{"compound": "In2B2As3Sb", "space_group": "Cm", "system": "neutral In vacancy (next to 2 As and 2 Sb), 48-atom cell, from the pure elements", "method": "r²SCAN+SOC", "remark": "doubtful: it includes the strain energy of another functional's geometry", "defect formation energy [eV]": -0.6}
{"compound": "Ta3W2Mo", "space_group": "Pm", "system": "neutral W vacancy (8-fold site), 36-atom cell, from the pure elements", "method": "MS0", "remark": "doubtful: it includes the strain energy of another functional's geometry", "defect formation energy [eV]": 4.4}
{"compound": "In6N2PAs3", "space_group": "P1", "system": "neutral vacancy on the nitrogen sublattice (V_N) (site 2 of 2), relative to the pure elements, supercell of 24 atoms", "method": "r²SCAN+SOC", "remark": "doubtful: it includes the strain energy of another functional's geometry", "defect formation energy [eV]": 0.6}
{"compound": "NiVZr", "space_group": "Amm2", "system": "neutral vacancy on the nickel sublattice (v_Ni) (next to 2 Ni, 4 V and 6 Zr), relative to the pure elements, supercell of 36 atoms", "method": "r²SCAN+rVV10", "defect formation energy [eV]": 3.1}
{"compound": "Zn3Hg2CdSe6", "space_group": "Pmm2", "system": "neutral vacancy on the mercury sublattice (V_Hg) (site 2 of 2), relative to the pure elements, supercell of 24 atoms", "method": "PET-OMat-S (machine-learned potential)", "defect formation energy [eV]": 2.1}
{"compound": "RhMnHf2", "space_group": "P4/mmm", "system": "neutral antisite manganese on the rhodium sublattice (Mn_Rh), relative to the pure elements, supercell of 32 atoms", "method": "PET-OMat-S (machine-learned potential)", "defect formation energy [eV]": 1.7}
{"compound": "W2TaN3", "space_group": "P3m1", "system": "neutral vacancy on the tungsten sublattice (V_W) (site 3 of 4), relative to the pure elements, supercell of 48 atoms", "method": "HSE", "remark": "doubtful: it includes the strain energy of another functional's geometry", "defect formation energy [eV]": 0.3}
{"compound": "potassium hexafluoronickelate(IV) (K2NiF6)", "space_group": "Fm-3m", "system": "neutral vacancy on the fluorine sublattice (V_F), relative to the pure elements, supercell of 36 atoms", "method": "HSE", "defect formation energy [eV]": 1.4}